Computed values

According to PBEsol, ruthenium on the platinum site (Ru_Pt) in L12-ordered CrPt3 (1 out of 24) (remark: doubtful) has a DOS near E_F (about ±0.4 eV) of 1.027 states/eV per atom, a spin polarization around the Fermi energy of 57.95 %, a net spin magnetisation per cell of 19.85 Bohr magnetons and a highest spin magnetic moment among all atomic sites of 2.728 Bohr magnetons. At the PBEsol+SOC level, Fe6GaGe [Fm-3m] shows a DOS near E_F (about ±0.4 eV) of 0.692 states/eV per atom, a highest spin magnetic moment among all atomic sites of 2.280 Bohr magnetons and a maximum absolute local orbital moment of 0.061 Bohr magnetons. According to r2SCAN, indium on the aluminum site (In_Al) in MoSi2-type Au2Al (1 out of 9) has a DOS near E_F (about ±0.4 eV) of 0.233 states/eV per atom. At the HSE06 level, a neutral Ag vacancy in Sr2PdAg [P21/m] (32-atom cell) shows a DOS near E_F (about ±0.4 eV) of 0.418 states/eV per atom. At the PBEsol level, Ru4Pd2Ni2Si7Ge [Cm, #8] shows a DOS near E_F (about ±0.4 eV) of 0.328 states/eV per atom and an enthalpy of mixing ΔH_mix from the Pm end members Ru2PdNiGe4 and Ru2PdNiSi4 of 5.483 meV atom⁻¹. According to PBEsol, boron on the carbon site (B_C) (site 1 of 3) in Si4C3Ge [Pmn21, #31] (1 out of 12) has a DOS near E_F (about ±0.4 eV) of 0.110 states/eV per atom. At the r2SCAN level, TiCrP8 [C2, #5] (remark: doubtful) shows a DOS near E_F (about ±0.4 eV) of 0.296 states/eV per atom, a spin polarization around the Fermi energy of -53.62 %, a highest spin magnetic moment among all atomic sites of 1.573 Bohr magnetons and an enthalpy of mixing ΔH_mix from the C2/c end members CrP4 and TiP4 of -4.869 meV atom⁻¹. At the r2SCAN level, neutral antisite carbon on the molybdenum sublattice (C_Mo) in MoSiC2 [R3m, #160] (calculated in a cell of 28 atoms) (remark: doubtful: the average over energy may be far from the value at the Fermi level itself, and can even change the other way) shows a DOS near E_F (about ±0.4 eV) of 0.391 states/eV per atom. According to v2-sregTM, germanium on the iron site (Ge_Fe) in cubic perovskite strontium ferrate(IV) (x_Ge = 25%) has a DOS near E_F (about ±0.4 eV) of 0.234 states/eV per atom, a spin polarization around the Fermi energy of -17.38 %, a net spin magnetisation per cell of 11.42 Bohr magnetons and a highest spin magnetic moment among all atomic sites of 3.144 Bohr magnetons. According to HSE06, indium on the zinc site (In_Zn) in BaSrPd2Zn2 [P-3m1, #164] (1 out of 8) has a DOS near E_F (about ±0.4 eV) of 0.344 states/eV per atom. According to optB88-vdW, Mg4AlSn [P4/mmm] has a DOS near E_F (about ±0.4 eV) of 0.351 states/eV per atom. According to PBEsol, neutral antisite nitrogen on the carbon sublattice (N_C) in Hf4CN3 [C2/m, #12] (calculated in a cell of 48 atoms) has a DOS near E_F (about ±0.4 eV) of 0.268 states/eV per atom.